Calculated properties

* nickel monosilicide (NiSi) (Pnma, orthorhombic), Mn dissolved, rich limits from the elemental reference phases or the onset of spontaneous vacancy formation, neglecting secondary compound phases: r²SCAN (remark: not checked against measurements) equilibrium activation energy of diffusion as an interstitial, from its most stable site (Ni-rich) 3.94 eV, equilibrium activation energy of diffusion as an interstitial, from its most stable site (Si-rich) 4.09 eV
* zirconium nitride (ZrN) (Fm-3m, cubic), Pt dissolved, rich limits from the elemental reference phases or the onset of spontaneous vacancy formation, neglecting secondary compound phases: RPBE on r2SCAN geometries (remark: not checked against measurements) equilibrium activation energy of diffusion as an interstitial, from its most stable site (Zr-rich) 7.28 eV, equilibrium activation energy of diffusion as an interstitial, from its most stable site (N-rich) 6.96 eV
* pentatitanium trisilicide (Ti5Si3) (P6_3/mcm, hexagonal), Pt dissolved, rich limits from the elemental reference phases or the onset of spontaneous vacancy formation, neglecting secondary compound phases: RPBE on r2SCAN geometries (remark: not checked against measurements; a lower electronic state may exist) equilibrium activation energy of diffusion as an interstitial, from its most stable site (Ti-rich) 2.21 eV, equilibrium activation energy of diffusion as an interstitial, from its most stable site (Si-rich) 1.48 eV
* titanium carbide (TiC) (Fm-3m, cubic), Co dissolved, rich limits from the elemental reference phases or the onset of spontaneous vacancy formation, neglecting secondary compound phases: r²SCAN (remark: not checked against measurements) equilibrium activation energy of diffusion as an interstitial, from its most stable site (Ti-rich) 3.50 eV, equilibrium activation energy of diffusion as an interstitial, from its most stable site (C-rich) 4.30 eV
* WC (P-6m2), dissolved Cu, rich limits set by the pure elements or spontaneous vacancies, ignoring other compounds: PBEsol on r2SCAN geometries (remark: not checked against measurements) equilibrium activation energy of diffusion as an interstitial, from its most stable site (W-rich) 5.27 eV, equilibrium activation energy of diffusion as an interstitial, from its most stable site (C-rich) 5.76 eV
* molybdenum mononitride (MoN) (Pnma, orthorhombic), Si dissolved, rich limits from the elemental reference phases or the onset of spontaneous vacancy formation, neglecting secondary compound phases: PBEsol on r2SCAN geometries (remark: not checked against measurements; the perfect host can distort, which makes this less sure; this route is in doubt) equilibrium activation energy of diffusion as an interstitial, from its most stable site (Mo-rich) 6.36 eV, equilibrium activation energy of diffusion as an interstitial, from its most stable site (N-rich) 7.43 eV